Calculated properties

At the PBEsol level, Ru2GeTa (P4/mmm) (remark: doubtful) shows a mean nearest-neighbour distance of 2.645 Å, a lattice parameter a of 3.109 Å, a c of 6.014 Å and a mean distance between the tantalum site and the 8 closest atoms of 2.703 Å.

At the PET-MAD-S 1.6 (machine-learned potential) level, hexagonal close-packed rhenium (+1.2% biaxial strain in the (0001) plane) (remark: without LO-TO splitting) shows a maximum zone-center phonon frequency (no LO-TO splitting) of 111 cm⁻¹.